1. RuTa2O6 (P42/mnm): r²SCAN average volume per atom 11.5 Å3/atom
2. InB3P4 (I-42m): r²SCAN r2SCAN electronic dielectric constant 10.50